HSE06 gives an N atom (bonded to 1 H at 1.01 Å and 2 Si at 1.71 to 1.73 Å; 4.8 Å into the amorphous Si3N4 from the interface at the N face (000-1) of GaN) in a stack of Si3N4/GaN (polar faces) (remark: one small model of the interface) an IAO partial charge on N in the ground state of -1.02 e.